compound & symmetry & method & result \\
\hline
orthorhombic tantalum ditelluride (TaTe$_2$) & #42 & r²SCAN+rVV10 & electric field gradient V$_{zz}$ at Ta -20.0 ×10²¹ V/m²; asymmetry parameter η of the Ta EFG tensor 0.07; Ta NQCC (absolute value) 1532 MHz; max. NQR freq. (Ta) 328 MHz; electric field gradient V$_{zz}$ at Te -11.8 ×10²¹ V/m²; asymmetry parameter η of the Te EFG tensor 0.08 \\
hexagonal AgBaP & #187 & r²SCAN+rVV10 & electric field gradient V$_{zz}$ at P -4.28 ×10²¹ V/m²; asymmetry parameter η of the P EFG tensor 0.00 \\
monoclinic NpCeSr$_2$S$_6$ & #14 & r²SCAN+rVV10 & electric field gradient V$_{zz}$ at Sr -3.79 ×10²¹ V/m²; asymmetry parameter η of the Sr EFG tensor 0.57; Sr NQCC (absolute value) 27.9 MHz; max. NQR freq. (Sr) 4.53 MHz \\
monoclinic UPb$_2$Tl$_3$S$_6$ & #12 & r²SCAN+rVV10 & electric field gradient V$_{zz}$ at Pb -2.62 ×10²¹ V/m²; asymmetry parameter η of the Pb EFG tensor 0.57 \\